Compound  Space group  Case  Functional  Remark  ΔE_B(Te 3d) relative to the perfect crystal [eV]
zinc-blende CdTe  F-43m  Ru at the Cd position, charge +2, atom: Te with 1 Ru at 2.55 Å and 3 Cd at 2.98 Å, 2.6 Å from the defect  HSE06 ΔSCF on r2SCAN geometries  such values missed their lab check, which had only other elements  0.97